Computed values

Within r²SCAN, the (0001) face of CuAsF6 (copper(I) hexafluoroarsenate) [R-3, rhombohedral] is found to have a surface energy σ of 0.1 J m-2. The (103) face of defect stannite zinc gallium selenide [I-42m, tetragonal] was studied in r²SCAN+rVV10, where its surface energy σ equals 0.6 J m-2. The (110) face of ordered In0.5Al0.5N [Pna2_1, orthorhombic] was studied in r²SCAN, where its surface energy σ equals 1.9 J m-2. Within r²SCAN+rVV10, the (201) face of Cs4ON10 [C2, monoclinic] (remark: perhaps lowered by a distortion) is found to have a surface energy σ of 0.3 J m-2.